First-principles data

crystal  space group  system  theory  remark  result
dissociation of adsorbed HCHO into adsorbed HCO and H on Mo(110) at an EtCp precoverage of 2.3 nm⁻²  -  supercell area of 1.75 nm²  r²SCAN+rVV10//rev-vdW-DF2  the same calculation in rev-vdW-DF2 missed its lab check on clean surfaces' barriers; the clean surface's cell may differ in width  energy of the transition state less that on the clean surface, both relative to the gas 0.30 eV
near-interface O interstitial at Al2SiO5 on GaN(0001)  -  1.3 Å into the GaN from interface 2, the N face, (000-1), of GaN against Al2SiO5, bonded to 4 Ga at charge +2, bonded to 3 Ga at charge -2  TASK  one site in one model; includes a wider rearrangement of the stack; the defect moves or rebonds away from this site; its depth differs with its charge; the same calculation in HSE06 missed its lab check  effective correlation energy U (charge +1) -0.71 eV
NbN  P-6m2  Mn migration by the interstitial mechanism  r²SCAN  -  Bader charge of Mn (at the transition state) 0.30 e; magnetic moment of Mn (at the transition state) 0.9 μB; relaxation volume (at the transition state) 18.9 Å³; shortest Mn-N distance (at the transition state) 1.77 Å; shortest Mn-Nb distance (at the transition state) 1.91 Å
H2O* → OH* + H* step on the (10-15) facet of Ru precovered with 1.2 DMPD per nm²  -  1.69 nm² cell, dmpd: 2,4-dimethylpentadienyl  r²SCAN+rVV10//rev-vdW-DF2  not checked against measurements  reaction energy (each species adsorbed separately) -0.82 eV
one zirconium atom incorporated on the cobalt sublattice of CoSi at 0.1 Å below the Co/Si-terminated (100) face  -  -  BEEF-vdW on rescaled rev-vdW-DF2 geometries  the same calculation in rev-vdW-DF2 missed its lab check on pure metals; the clean slab may be magnetic  substitution energy (Zr taken from solid Zr, Co returned to ferromagnetic solid Co) 0.24 eV
aqueous [Hg(C2H7NO)(OH)]⁺ ion  -  distorted T-shaped, singlet, ligand bound by 1 alcohol OH and 1 amine N, protonated at coordinated alcohol O; ligand, in any protonation state: ethanolamine  B3LYP-D4/C-PCM with no outer waters  -  O-H bond length of the most positive H 0.969 Å; zero-point energy 298.9 kJ/mol; coordination number of Hg 3
ligand redistribution ZnCl2(g) + SiH(CH3)3(g) → ZnHCl(g) + SiCl(CH3)3(g)  -  -  transition-state theory with Eckart tunneling on r²SCAN-D4//ωB97X-D3(BJ)  not checked against measurements  log10 of the rate constant in cm³ molecule⁻¹ s⁻¹ (100 °C, high-pressure limit) -23.0; log10 of the rate constant in cm³ molecule⁻¹ s⁻¹ (200 °C, high-pressure limit) -21.0; log10 of the rate constant in cm³ molecule⁻¹ s⁻¹ (300 °C, high-pressure limit) -19.7; log10 of the rate constant in cm³ molecule⁻¹ s⁻¹ (400 °C, high-pressure limit) -18.7
α-Al2O3  -  Zr–La complex (Zr_Al–La_Al), charge state +1  r²SCAN  -  Bader charge of O (mean over 3 atoms 1.6 Å from the defect's centre) -1.53 e; Bader charge of O (mean over 3 atoms 2.8 Å from the defect's centre) -1.57 e; Bader charge of Al (mean over 2 atoms 3.1 Å from the defect's centre) 2.51 e; Bader charge of O (mean over 3 atoms 3.1 Å from the defect's centre) -1.56 e; Bader charge of O (mean over 3 atoms 4.2 Å from the defect's centre) -1.66 e; Bader charge of O (mean over 2 atoms 5.7 Å from the defect's centre) -1.68 e
amorphous In-Ga-Zn oxide (In:Ga:Zn = 2:3:1)  -  O atom (bonded to 2 Ga; 3.66 Å from the defect) at interstitial H (charge -1; as H on metal; nearest metals Zn at 1.6 Å, Ga at 1.7 Å, Ga at 3.2 Å, Ga at 3.5 Å and Zn at 3.6 Å)  r²SCAN  such values missed their lab check; a learned potential made the glass; usually not the lowest form at this charge  quadrupole coupling C_Q of ¹⁷O 4.93 MHz; field-gradient asymmetry η 0.48
Bi3SbTe6  R-3m  S replacing Te (S_Te), ordered alloy, 3-fold Bi-coordinated 6c site, mean host bond length 3.07 Å  HSE06  this method missed its lab check  only stable charge 0.00 e
monoclinic O2Zr  P21/c  O–Ta complex (O_i–Ta_Zr), charge 0, spin 1/2, about C1 symmetry, nucleus: O with 1 O at 2.03 Å and 3 Zr at 2.10 to 2.21 Å, 2.03 Å from the atom with the most spin  r²SCAN on HSE06 geometries  this charge is never the stable one; in a test radical the isotropic part was over 25% off the all-electron value  isotropic ¹⁷O hyperfine coupling a -70.4 MHz; axial ¹⁷O hyperfine coupling b (A∥ = a + 2b) -66.4 MHz
GaN(10-10) (clean surface)  -  surface N atom (bonded to 3 Ga, and to Pt of the adsorbate; level with the adsorbate-free surface's top heavy atom) beside intact adsorbed Pt(MeCp)Me3, coverage 1.01 × 10¹⁴ cm⁻²  r²SCAN on r²SCAN+rVV10 geometries  partly dissociated, with a bond stretched by over 18%; at best metastable, as a reacted form is lower  Bader charge of N (ground state) -1.52 e; Bader charge of N (with the core hole, counting its charge) -1.30 e
clean monoclinic HfO2(-111) surface  -  one impact of a neutral 25 eV Ar atom, incidence at 55° to the normal, projectile path 1.80 Å from Hf 1.2 Å under the surface top and 1.58 Å from O 0.4 Å under the surface top, 0 K slab, depths from the highest atom of the host, negative above it  r²SCAN molecular dynamics  one trajectory, not a mean  kinetic energy of the projectile (at 36.8 fs) 20.34 eV; kinetic energy of the projectile (at 43.3 fs) 19.16 eV; kinetic energy of the projectile (at 63.8 fs) 10.06 eV; kinetic energy of the projectile (at 89.1 fs) 6.41 eV; kinetic energy of the projectile (at 112.7 fs) 6.58 eV; kinetic energy of the projectile (at 147 fs) 6.48 eV
a-In–Ga–Zn–O with cation ratio In:Ga:Zn = 1:3:2  -  O atom (bonded to 2 Ga and 2 Zn; 3.79 Å from the defect) at an O vacancy with one H 3.8 Å away (charge -1; as H on metal; the missing O was bonded to 3 Ga; the metals nearest to the vacant site are Ga at 1.4 Å, In at 2.1 Å, Zn at 2.4 Å, Ga at 3.3 Å and Ga at 3.4 Å)  LAK on r²SCAN geometries  such values missed their lab check; a learned potential made the glass; metals trap two of the electrons, and in HSE06 such forms are almost never as stable as charge +1  quadrupole coupling C_Q of ¹⁷O -2.23 MHz
amorphous indium-zinc oxide (1:2 In:Zn)  -  Zn atom (bonded to 4 O; 3.56 Å from the defect) at an O vacancy holding one H (charge -1; as H on metal; the missing O was bonded to 2 In and 2 Zn; nearest metals Zn at 1.9 Å, In at 2.1 Å, In at 2.3 Å, Zn at 2.7 Å and Zn at 3.2 Å)  HSE06 on r²SCAN geometries  such values missed their lab check; a learned potential made the glass; it may ionize in a larger cell; metals trap two of the electrons, and in HSE06 such forms are almost never as stable as charge +1  quadrupole coupling C_Q of ⁶⁷Zn -15.7 MHz
GaAs  F-43m  interstitial Ni at the As core of the perfect 60° dislocation, Burgers vector 1/2⟨110⟩, line along ⟨110⟩, glide plane (111), core structure: glide set, with a 5/7 ring and a single period, one defect per 16.0 Å of line  r²SCAN  this method missed its lab check in Si  binding energy to the dislocation (positive if they attract, Fermi level 0.16 eV above the valence band) 1.31 eV; binding energy to the dislocation (positive if they attract, Fermi level 0.72 eV above the valence band) 1.22 eV